Simulation summary

F dopant at the O site of amorphous Ga-Zn-O with cation ratio Ga:Zn = 1:1, O site originally coordinated by two Ga at 1.86 and 1.87 Å and one Zn at 1.93 Å
functional: r²SCAN
remark: a learned potential made the glass; not checked against measurements; one site in one model
reaction energy for filling the oxygen vacancy with ½F₂ (charge state 0 → +1, Fermi level at the CBM, negative if favorable): -4.13 eV
reaction energy for filling the oxygen vacancy with ½F₂ (charge state +2 → +1, Fermi level at the CBM, negative if favorable): -4.91 eV